Computed values

R3m BaTiO3(11-20) on Ia-3 La2O3(110); r²SCAN+rVV10; work of separation W_sep 1.91 J m-2; minimum atom–atom distance between film and substrate 1.90 angstrom; interface dipole (ID) 1.68 eV
Ta2O5 (100)/Cu (001) interface; r²SCAN+rVV10 (remark: this method failed a lab check: a work of adhesion's change between two substrates); work of separation W_sep 0.99 J m-2; W_adh (upper limit 2 × metal surface energy) 0.99 J m-2; contact angle (CA) 121 °
Mo2C (111)/Bi (0001) interface; r²SCAN+rVV10; work of separation W_sep 1.92 J m-2; W_adh (upper limit 2 × metal surface energy) 0.62 J m-2; contact angle (CA) 0 °; equilibrium interfacial distance d_0 1.42 angstrom
Au (100) (Fm-3m)/CsF (100) (Fm-3m) junction; r²SCAN+rVV10 (remark: this method failed a lab check: work of separation); work of separation W_sep 0.33 J m-2
Pa-3 SrN2O6(110) on C2/m Zn2V2O7(021); r²SCAN+rVV10; work of separation W_sep 0.56 J m-2; minimum atom–atom distance between film and substrate 2.09 angstrom; interface dipole (ID) -0.81 eV
Zn2SnO4 (010) (Imma) [spinel (110)]/AlInAs2 (112) (P-4m2) [zincblende (110)] junction; r²SCAN+rVV10; work of separation W_sep 2.12 J m-2; minimum atom–atom distance between film and substrate 1.76 angstrom; interface dipole (ID) -0.39 eV
Hf2Si (211) (I4/mcm)/W (110) (Im-3m) junction; r²SCAN+rVV10; work of separation W_sep 5.11 J m-2; minimum atom–atom distance between film and substrate 2.47 angstrom; work function of Hf2Si minus that of W -0.74 eV
TiNBr in bilayer form; r²SCAN+rVV10; ideal work of separation 0.248 J m-2; interfacial shear stiffness 18.0 GPa/nm; gap between the layers' outermost nuclei 2.876 angstrom
ScAl3 (110) (Pm-3m)/Ca2Nb2O7 (110) (Fd-3m) junction; r²SCAN+rVV10 (remark: this method failed a lab check: work of separation); work of separation W_sep 1.62 J m-2
YSi2 (103) (I4_1/amd)/AlNbO4 (001) (C2/m) junction; r²SCAN+rVV10 (remark: this method failed a lab check: work of separation); work of separation W_sep 0.45 J m-2
LaS (100) (Fm-3m)/BaTiO3 (100) (Amm2) junction; r²SCAN+rVV10 (remark: this method failed a lab check: work of separation); work of separation W_sep 3.01 J m-2
NbTe4 (100) (P4/mcc)/Fe (110) (Im-3m) junction; r²SCAN+rVV10; work of separation W_sep 1.80 J m-2; minimum atom–atom distance between film and substrate 2.51 angstrom; work function of NbTe4 minus that of Fe -0.16 eV
Bi (0001) (R-3m)/Na2O (111) (Fm-3m) junction; r²SCAN+rVV10 (remark: this method failed a lab check: work of separation); work of separation W_sep 0.29 J m-2
PtO2 (100) (Pnnm)/SrMg2Bi2 (10-11) (P-3m1) junction; r²SCAN+rVV10; work of separation W_sep 3.47 J m-2; minimum atom–atom distance between film and substrate 1.95 angstrom; interface dipole (ID) 3.70 eV
4H-type SiC (11−20)/Al3Sc (111) interface; r²SCAN+rVV10 (remark: this method failed its lab check); work of separation W_sep 2.75 J m-2; W_adh (upper limit 2 × metal surface energy) 2.75 J m-2; contact angle (CA) 34 °
BaWO4 (001) (I4_1/a)/InGaAs2 (001) (P-4m2) [zincblende (100)] junction; r²SCAN+rVV10; work of separation W_sep 0.72 J m-2; minimum atom–atom distance between film and substrate 2.11 angstrom; interface dipole (ID) -1.22 eV